Simulation summary

| crystal | symmetry | case | theory | remark | result |
|---|---|---|---|---|---|
| Hf3S4Te2 | C2/m | (100) plane strained biaxially by +2%, remaining dimensions unchanged | LDA | - | electronic density of states near the Fermi level (within about 0.2 eV) 0.149 states/eV per atom |
| PdAu2Zn2 | R-3m | -1.5% biaxial strain parallel to (0001) | HISS | - | electronic density of states near the Fermi level (within about 0.2 eV) 0.160 states/eV per atom; energy difference ΔE with respect to the unstrained lattice 5.443 meV per atom; average in-plane stress (tensile positive) -3.700 GPa |
| CuAl2-type Ta2Ni | I4/mcm | (100) plane strained biaxially by +2%, remaining dimensions unchanged | PBEsol | - | electronic density of states near the Fermi level (within about 0.2 eV) 0.998 states/eV per atom; energy difference ΔE with respect to the unstrained lattice 18.92 meV per atom; average in-plane stress (tensile positive) 9.541 GPa |
| VRh | Pm-3m | - | r2SCAN | - | electronic density of states near the Fermi level (within about 0.2 eV) 1.138 states/eV per atom; mean carrier speed at the Fermi energy 3.317 10⁵ m/s; spin polarisation in the vicinity of the Fermi level 76.74 %; largest on-site spin moment 1.588 μB |
| NiAs-type SnCu | - | - | TM | - | electronic density of states near the Fermi level (within about 0.2 eV) 0.324 states/eV per atom; mean carrier speed at the Fermi energy 11.41 10⁵ m/s |
| TiMoC | R-3m | on the lattice of TiNbC | SG4 | - | electronic density of states near the Fermi level (within about 0.2 eV) 0.906 states/eV per atom |
| ordered Ba0.5Sr1.5Zn | P4mm | ε = +2% along [001], all other strain components zero | PBEsol | - | electronic density of states near the Fermi level (within about 0.2 eV) 0.817 states/eV per atom; energy difference ΔE with respect to the unstrained lattice 1.564 meV per atom; σ (uniaxial, tension positive) 0.653 GPa |
| WMoRu2 | Pmmm | - | LDA (VWN) | - | electronic density of states near the Fermi level (within about 0.2 eV) 1.059 states/eV per atom; mean carrier speed at the Fermi energy 4.888 10⁵ m/s |
| Sc3Te2Se | P-3m1 | ε = -4.5% along [0001], all other strain components zero | SCAN | - | electronic density of states near the Fermi level (within about 0.2 eV) 0.655 states/eV per atom |
| Cu2Al7 | P-31m | - | MS2 | doubtful | electronic density of states near the Fermi level (within about 0.2 eV) 0.316 states/eV per atom |
| Gd2Co2Si5Ge | Amm2 | - | HSE03 | - | electronic density of states near the Fermi level (within about 0.2 eV) 0.238 states/eV per atom; spin polarisation in the vicinity of the Fermi level 0.45 %; largest on-site spin moment 7.078 μB |
| MgLaSn | I4/mmm | - | PBEsol+SOC | - | electronic density of states near the Fermi level (within about 0.2 eV) 0.537 states/eV per atom |
| B3AlPSb3 | R3m | - | HSE06 | - | electronic density of states near the Fermi level (within about 0.2 eV) 0.139 states/eV per atom |
| Pt3TeS5 | Cm | uniaxial strain ∥ [010]: -1.5% | rev-vdW-DF2 | - | electronic density of states near the Fermi level (within about 0.2 eV) 0.085 states/eV per atom |
| Ni4Zn3Al | I4/mmm | on the lattice of Pt4Zn3Al | PBEsol | - | electronic density of states near the Fermi level (within about 0.2 eV) 0.463 states/eV per atom |
| TiPt6Pd | P4/mmm | +1% biaxial strain parallel to (001) | LDA (VWN)+SOC | - | electronic density of states near the Fermi level (within about 0.2 eV) 0.985 states/eV per atom |
| Ir2AlGa | Fm-3m | on the lattice of Ir2ZnGa | LDA | - | electronic density of states near the Fermi level (within about 0.2 eV) 0.411 states/eV per atom; mean carrier speed at the Fermi energy 3.703 10⁵ m/s |
| BaRh2GeAs | I4mm | +3% biaxial strain in the (001) plane | LDA | - | electronic density of states near the Fermi level (within about 0.2 eV) 0.640 states/eV per atom |
| AuRhIn2 | P4/mmm | - | optB86b-vdW | - | electronic density of states near the Fermi level (within about 0.2 eV) 0.465 states/eV per atom; mean carrier speed at the Fermi energy 6.564 10⁵ m/s |
| Ga | Cmcm | - | WC | - | electronic density of states near the Fermi level (within about 0.2 eV) 0.353 states/eV per atom; mean carrier speed at the Fermi energy 13.93 10⁵ m/s |
| Ga3AlN3Sb | P3m1 | - | HSE06 | - | electronic density of states near the Fermi level (within about 0.2 eV) 0.122 states/eV per atom |
| Zr4AuSnC2 | P-6m2 | - | r2SCAN+D3(BJ)+SOC | - | electronic density of states near the Fermi level (within about 0.2 eV) 0.553 states/eV per atom |
| Nb2CP2 | C2/m | - | LDA | - | electronic density of states near the Fermi level (within about 0.2 eV) 0.312 states/eV per atom |
| Ge7C | Cm | - | GFN1-xTB (tight binding) | - | electronic density of states near the Fermi level (within about 0.2 eV) 0.150 states/eV per atom |